At the DFT-r2SCAN level, Th2N2Se (P-3m1) shows a polaron-renormalized hole effective mass of 1.5 m0.

According to HSE06 + spin-orbit coupling, p-type conduction in Pb2(C2O4)Cl2 (#12) has a Seebeck coefficient (1e+18 cm⁻³ doping, 600 K) of 775 uV/K, a Seebeck coefficient (1e+19 cm⁻³ doping, 600 K) of 576 uV/K, a Seebeck coefficient (1e+20 cm⁻³ doping, 600 K) of 379 uV/K and a Seebeck coefficient (1e+21 cm⁻³ doping, 600 K) of 188 uV/K.

According to DFT-HSE06, a vacancy of O next to a vacancy of O in β-Ga2O3 (C2/m) (remark: v_O–v_O(+4) is lower with its parts further apart; shallow levels aren't counted) has a maximum stable defect charge q of 4 e.

At the HSE06 + spin-orbit coupling level, Cu3VTeS3 (#160) shows an a-axis electrical conductivity per relaxation time σ/τ of the undoped material at 900 K of 0.00074 ×10¹⁸ per Ω m s and an intrinsic electrical conductivity in the c direction divided by the relaxation time at 900 K of 0.00078 ×10¹⁸ per Ω m s.

At the DFT-r2SCAN level, the 197Au Mössbauer spectrum of Y5PtAu2 (#55) shows an Au quadrupole splitting of -3.40 mm/s, an electric field gradient (EFG) Vzz at gold nuclei of -28.9 ×10²¹ V/m² and an EFG asymmetry parameter η at the Au site of 0.83.

At the DFT-HSE06 level, Ba5NbN4F2 (#38) shows a theoretical direct band gap of 1.17 eV.

According to DFT-r2SCAN, K2PdC2 (#164) (absolute temperature 300 K) has a median lifetime of heat-carrying phonons along the direction of highest thermal conductivity of 2.3 ps.

According to DFT-r2SCAN, a film of Ta on CdZnTe2(001) has a γ_int of 0.88 J/m^2.

According to DFT-r2SCAN, the 193Ir Mössbauer spectrum of Hf5Co2Ir (#140) has an Ir quadrupole splitting of -0.32 mm/s, an electric field gradient (EFG) Vzz at iridium nuclei of -2.07 ×10²¹ V/m² and an EFG asymmetry parameter η at the Ir site of 0.00.

According to r2SCAN with HSE06 band edges, a Sc(i) center in YSc3O6 (#206) (in the growth limit that most favours this defect) (remark: further charges may be stable) has an E_f(q = +1, EF = E_VBM) of -2.00 eV.

According to r2SCAN with HSE06 band edges, a Cl(O) center in K2NiF4-type dicalcium silicate (4e site at (0, 0, 0.16), most favorable growth conditions for the defect) (remark: further charges may be stable) has an E_f(q = +1, EF = E_VBM) of -0.89 eV.

According to r2SCAN+rVV10, Ba12P5N2 (C2/m) has a magnetic moment of 0.0 Bohr magnetons per atom.

At the r2SCAN+rVV10 level, the CsCl-type YbPd(111)/trigonal SrMg2Sb2(0001) interface (remark: this method failed a lab check: work of separation) shows a work of separation (WoS) of 1.72 J/m^2.

According to DFT-r2SCAN, calcium hydrogen difluoride (#70) (absolute temperature 300 K) has an intragranular κ_lat along the a axis (grain size 100 nm) of 3.5 W/(m K), a b-axis κph within one 100 nm crystallite of 3.3 W/(m K) and an intragrain lattice thermal conductivity along c for a grain size of 100 nm of 1.7 W/(m K).

According to r2SCAN+U+rVV10, LiFe2Br8 (#2) has a maximum spin moment within an atomic sphere of 3.83 μ_B.

At the DFT-r2SCAN level, BiU2O2 (I4/mmm) shows a 5f orbital population per U atom (occupied states) of 3.0, a DOS-weighted average of E − EF over occupied U 5f states of -0.79 eV, a 2p orbital population per O atom (occupied states) of 4.6 and a DOS-weighted average of E − EF over occupied O 2p states of -5.96 eV.

At the DFT-r2SCAN level, SrAu2Ga5 (#71) shows a magnitude of the Au quadrupole coupling constant of 112 MHz and a highest zero-field quadrupole resonance frequency of the Au nuclei of 56.9 MHz.

According to r2SCAN+rVV10, F-43m CuCl(110) on P-4m2 Si3Ge(112) [diamond structure (110)] (remark: this method missed its lab check) has a band offset VBM(film) − VBM(substrate) of -0.17 eV and a band offset CBM(film) − CBM(substrate) of 0.27 eV.

At the DFT-r2SCAN level, amorphous Sn0.1Ti0.9O2 in contact with GaN (remark: a learned potential made the glass) shows an insulator mass density ρ of 3.567 g/cm^3 and an optical permittivity of the dielectric of 4.517.

At the HSE06 + spin-orbit coupling level, Ge4Se3S (P-1) shows a Seebeck coefficient S of the undoped material at 600 K of -635 uV/K.

According to r2SCAN+rVV10, the 197Au Mössbauer spectrum of Ba2Pt3AuBi4 (#115) has an Au quadrupole splitting of -0.48 mm/s, an electric field gradient (EFG) Vzz at gold nuclei of -4.51 ×10²¹ V/m² and an EFG asymmetry parameter η at the Au site of 0.00.

At the r2SCAN with HSE06 band edges level, a S(N) center in Sr5Ge2N6 (#15) (8f lattice site located at 0.22, 0.07, 0.44) shows a charge-state transition level (+1/−1) under the CBM of 0.43 eV.

According to DFT-HSE06, SrCu3Rh4O12 (#204) has a theoretical VBM–CBM gap of 0.1 eV.

At the r2SCAN with HSE06 band edges level, a Mo(Nb) center in potassium triniobate (#63) (8f site at (0, 0.37, 0.06), most favorable growth conditions for the defect) shows an E_f(q = +1, EF = E_VBM) of -3.02 eV, an E_f(q = 0, EF = E_VBM) of 0.12 eV and an E_f(q = -1, EF = E_VBM) of 4.18 eV.